{"formula": "Ba₃CaH₄N₄", "sg": "#107", "xc": "DFT (r2SCAN)", "remark": "doubtful: the cell and its end members may not have kept one structure", "energy of mixing ΔE_mix (reference states: BaHN and CaHN, both in space group I4mm) [meV atom⁻¹]": 44.40}